Computed values

CaZnO2 (Cmmm, #65) was studied in MACE-MPA-0 (machine-learned potential), where its formation enthalpy equals -2.22 eV atom⁻¹.
Within revPBE, Hf2Pt2S7Se (Cm) (remark: doubtful: it includes the strain energy of another functional's geometry) is found to have a formation enthalpy of -0.82 eV atom⁻¹.